Computed values

At the optB86b-vdW on r2SCAN geometries level, vacancy-assisted niobium migration in ScAl (Pm-3m) (substituting for Sc, as a complex with a vacant Sc site) (remark: the same calculation in r2SCAN missed its lab check; the whole cell distorts, so it may depend on the cell's size) shows an activation energy for diffusion with a frozen-in vacancy concentration of 1.50 eV.

According to HSE06, a Rh_i center in 4H-carborundum (P6_3mc) (4H polytype, charge 0, spin 1/2, about C1 symmetry, nucleus: Si with 4 C at 1.78 to 1.89 Å, 5.3 Å from the atom with the most spin) has a local spin population from Voronoi analysis of 0.011 electrons, a spin-up minus spin-down s occupation in the atom's PAW sphere of 0.002 electrons, a net p-electron spin within the atom's projector augmented-wave sphere of 0.007 electrons and a d-projected spin magnetization within the atom's PAW sphere of 0.002 electrons.

According to PBEsol, a rock-salt CaO supercell with 2 of its 16 Ca atoms replaced by Mg (one quasi-random cell, stress-free, space group Fmmm, pseudocubic axes a ≤ b ≤ c) (remark: the same calculation in r2SCAN+rVV10 missed its lab check) has a soft-mode wavenumber along a of 199 cm⁻¹, a frequency of the soft mode polarized along b of 188 cm⁻¹, a wavenumber of the soft transverse optical phonon polarised along c of 188 cm⁻¹, a soft-mode fraction of the ionic dielectric constant along a of 0.38, a soft-mode fraction of the ionic dielectric constant along b of 0.13 and a fraction of the c-axis ionic permittivity due to the soft mode of 0.13.

According to optB86b-vdW, SnSSe (Se/Sn/S, bottom to top) atop monolayer ZrS2, AbC AcB stacking (stacking listed bottom to top, anions in uppercase, layers strained to a common in-plane lattice constant) (remark: not checked against measurements) has an electrostatic potential jump from the vacuum below to the vacuum above of -238.7 mV, an interlayer shear phonon frequency with the layers treated as rigid of 17.7 cm⁻¹ and an interlayer breathing frequency ω_LB in the rigid-layer model of 35.3 cm⁻¹.

According to r2SCAN, the V_O–Ba_Hf pair in m-hafnium(IV) oxide (O site surrounded by 3 Hf atoms averaging 2.08 Å away, m_tot(q = +1) = 1 μB, m_tot(q = 0) = 0 μB) (remark: one charge is never the lowest (negative U); from an extrapolated curve; such values missed their lab check) has a lattice relaxation energy in charge state +1, starting from the relaxed structure of charge state 0 of 0.65 eV and a Huang–Rhys S of the final charge state +1 after a vertical transition at the geometry of charge state 0 of 20.

At the r2SCAN level, a Pd_i center in theta-aluminum(III) oxide (C2/m) (ground-state configuration along the migration path) (remark: not checked against measurements) shows a lowest principal value of the force dipole tensor at defect charge q = 0 (positive when it dilates the crystal) of 14.7 eV, a middle principal value of the elastic dipole tensor P_ij at q = 0 (positive = expands the crystal) of 25.6 eV and a largest eigenvalue of the defect force-dipole tensor at charge 0 (positive when the defect expands the lattice) of 26.7 eV.

According to CCSD(T)//ωB97X-D3(BJ), the gas-phase dissociative electron attachment e⁻ + MgCp(NCO) → MgCp⁻ + NCO (remark: not checked against measurements) has a thermochemical onset at 0 K of 3.99 eV.

At the r2SCAN+rVV10//rev-vdW-DF2 level, the surface step Hf(CH3NCH2)* → Hf* + CH3NCH2* on the Si-terminated (210) facet of HfSi (axis convention b < c < a) (remark: the same calculation in rev-vdW-DF2 missed its lab check; the saddle has no imaginary mode on a rigid slab) shows a reaction barrier measured from the adsorbed reactant of 1.51 eV.

According to rev-vdW-DF2, the band of the Ga-O stretch of OH bonded to Ga (the higher in wavenumber of 2 such; one mode per cell) at the reacting site before the step O-ZrCl3* + H2O → O-ZrCl2(OH)* + HCl (earlier: ZrCl4 binds at O-H and loses Cl as HCl) on a-InGaZnO4 terminated by OH at an areal density of 6.9 nm⁻² (lateral cell size 1.2 nm²) (remark: such values missed their lab check in r2SCAN+rVV10; one small patch, and a learned potential made the glass; other bonds also changed, which the equation doesn't show) has an ω_harm of 644 cm⁻¹.

At the HISS level, a •N≡Ga3 dangling bond with the N replaced by Se, near the interface of SiO2 on polar-face Al0.25Ga0.75N (interface 2 (SiO2 on N-polar Al0.25Ga0.75N(000-1)), 1.1 Å into the Al0.25Ga0.75N) (remark: one site in one model; not checked against measurements) shows a passivation reaction energy (negative if exothermic) exchanging atoms with trigonal Se and N2 molecules (Fermi level at mid-gap of Al0.25Ga0.75N) of 0.13 eV.

According to HSE06 + one-dimensional multiphonon theory, an O_i center in HfZrO4 (hafnium zirconate) (Pc) (net spin moment: 0 μB for charge +2, 1 μB for charge +1, metastable defect configuration for charge +2) (remark: one charge is never the lowest (negative U); one vibration describes it poorly; the host also self-traps holes; such values missed their lab check badly, and real capture can be far faster) has a direct non-radiative multiphonon capture cross-section for holes at 300 K, defect initially in charge state +1 of 1.2e-24 cm², a direct non-radiative multiphonon capture cross-section for holes at 450 K, defect initially in charge state +1 of 7.9e-22 cm² and a nonradiative hole capture coefficient at 300 K, direct multiphonon emission, for a centre initially in charge state +1 of 9.2e-18 cm³/s.

At the transition-state theory with Eckart tunneling on PBE0-D3(BJ)//ωB97X-D3(BJ) level, the gas-phase reaction RuCp2 + Si(NH2)(OSiH3)3 → Ru(NH2)Cp + Si(OSiH3)3(cyclo[CHCHCHCHCH]) (second reactant: a molecular model of an amino group on oxide; surface modeled: silicon oxynitride) (remark: not checked against measurements; another of the model's groups binds in the highest saddle, which may lie too low) shows a decadic logarithm of the reaction rate constant in cm³ per molecule per second at 100 °C in the high-pressure limit of -54.6, a decadic logarithm of the reaction rate constant in cm³ per molecule per second at 200 °C in the high-pressure limit of -45.5, a decadic logarithm of the reaction rate constant in cm³ per molecule per second at 300 °C in the high-pressure limit of -40.5 and a decadic logarithm of the reaction rate constant in cm³ per molecule per second at 400 °C in the high-pressure limit of -37.1.

According to HSE06-D3(BJ)//r2SCAN+rVV10, the etch step (*O)(*Si)(*SiCl)SiCl + Cl(g) → (*Si)(*SiCl)SiCl2 + *O• (Cl• breaking the Si-O back bond, from the Si side; O inserted in one of its back bonds) on chlorine-passivated Si(100)-2×1 surface with one chlorine atom on each dimer atom (periodic slab with a lateral area of 1.18 nm²) (remark: not checked against measurements; other bonds change too; without the halogen atom's spin-orbit coupling) has an E(product) − E(separated reactants) of -0.77 eV.

At the DD-PBE0 on HSE06 geometries level, a Ti_B center in c-boron nitride (charge -1, spin 1, about Td symmetry, nucleus: B with 4 N at 1.49 to 1.59 Å, 2.61 Å from the atom with the most spin, mean of 12 alike) shows a ¹¹B isotropic HFCC of 7.03 MHz, a ¹¹B anisotropic hyperfine constant b (A∥ = a + 2b) of 1.08 MHz, a C_Q(¹¹B) of -0.66 MHz and a local spin population from Voronoi analysis of 0.013 electrons.

At the HSE06 on r2SCAN geometries level, an O atom (bonded to 2 Ga and 1 Zn; 3.50 Å from the defect) at an O vacancy (charge +2; the missing O was bonded to 2 Ga and 1 Zn; nearest metals Ga at 1.9 Å, Ga at 2.0 Å, Zn at 2.0 Å, Zn at 3.2 Å and Ga at 3.3 Å) in amorphous Ga-Zn oxide (Ga:Zn = 2:1) (remark: such values missed their lab check; a learned potential made the glass; includes a lasting rearrangement of the glass) shows a ¹⁷O quadrupolar coupling constant C_Q of 5.11 MHz.

According to rev-vdW-DF2, CHOH on CO/Mo(110) at a precoverage of 10.7 CO/nm² (simulation cell of 1.12 nm² in the surface plane) has a q_Bader(ads) of -0.50 e, a work-function difference between the surface with and without the adsorbate of -0.18 eV and a harmonic ν_max of the adsorbate of 2812 cm⁻¹.